Calculated properties

At the r2SCAN+rVV10 level, Na6BaBr8 (Fm-3m) shows an effective mass of electrons of 0.34 m_0. At the r2SCAN+rVV10 level, Na₃LiPa₂Se₆ (C2/m) shows an effective mass of electrons of 8.80 m_0. At the DFT-r2SCAN level, K₂Li₃GaO₄ (P2₁/c) shows an effective mass of electrons of 0.50 m_0. At the DFT-r2SCAN level, RbMgHF2 (P4/mmm) shows an effective mass of electrons of 0.84 m_0. At the DFT-r2SCAN level, Li₂PbGeO₄ (Pmn2₁) shows an effective mass of electrons of 0.68 m_0. According to DFT-r2SCAN, Na₃VO₃S (R3c) has an effective mass of electrons of 7.50 m_0. According to r2SCAN+U, NiSnF₄ (C2/c) has an effective mass of electrons of 1.20 m_0. At the DFT-r2SCAN level, TaAsO₄ (P1̄) shows an effective mass of electrons of 1.80 m_0. At the DFT-r2SCAN level, BaPr2ZnO5 (I4/mcm) shows an effective mass of electrons of 0.76 m_0. According to DFT-r2SCAN, orthorhombic Ca₂Ge has an effective mass of electrons of 0.31 m_0. According to DFT-r2SCAN, BaIn2HfF8 (P2/m) has an effective mass of electrons of 0.72 m_0. According to r2SCAN+rVV10, Cs₆H₂BrF₃ (C2/m) has an effective mass of electrons of 0.85 m_0. According to DFT-r2SCAN, Li₂ScAlS₄ (Imma) has an effective mass of electrons of 0.81 m_0. At the r2SCAN+rVV10 level, BaOs₂O₈ (C2/m) shows an effective mass of electrons of 2.60 m_0. At the r2SCAN+U+rVV10 level, CsKFe₂Cl₈ (C2/m) shows an effective mass of electrons of 49.00 m_0. At the r2SCAN+rVV10 level, RbNa₃Ca₄Br₁₂ (Im3̄) shows an effective mass of electrons of 0.36 m_0. At the DFT-r2SCAN level, LaGdZr2O7 (Imma) shows an effective mass of electrons of 1.00 m_0. At the r2SCAN+U level, Rb₂HgNiF₆ (Fm3̄m) shows an effective mass of electrons of 0.55 m_0. At the r2SCAN+U+rVV10 level, K₂MoOCl₅ (I4mm) shows an effective mass of electrons of 4.10 m_0. According to r2SCAN+rVV10, Cs₂KPmCl₆ (P2₁/c) has an effective mass of electrons of 3.60 m_0. At the r2SCAN+U level, CuFeF6 (R-3) shows an effective mass of electrons of 3.60 m_0. According to DFT-r2SCAN, BaCu2(AsO4)2 (P-1) has an effective mass of electrons of 43.00 m_0. At the r2SCAN+U level, ZnV3O(PO4)3 (P21) shows an effective mass of electrons of 7.50 m_0. According to DFT-r2SCAN, Rb₃Tl₃HgF₈ (R3̄m) has an effective mass of electrons of 0.80 m_0.